First-principles data

crystal, case, method, remark, share of the assigned vibration in the band [%]
low-cristobalite SiO₂(101) (single-silanol coverage: 4.9 nm⁻²), "band of the bend of CH bonded to two C and Hf (mixed with the rock of CH3 bonded to N; the 3rd highest in wavenumber of 6 such; 2 modes per cell) at the reacting site after the step O-H* + HfCp(NMe2)3 → O-Hf(C5H5)(NMe2)2* + HNMe2, 1.6 nm² cell", r²SCAN+rVV10, the product may have lower forms, 49
"Si (001) (2×1 phase, H-capped elsewhere)", "band of the Si-Si stretch of SiH3 bonded to Si (mixed with the motion of the slab's own bonds; one mode per cell) at the reacting site after the step Si2H6(g) → SiH3* + SiH3* (at neighbouring atoms of two dimers in one row (bare Si and bare Ge)), 2.4 nm² cell", r²SCAN+rVV10, "the product may have lower forms; less sure, as it couples to atoms that were held", 73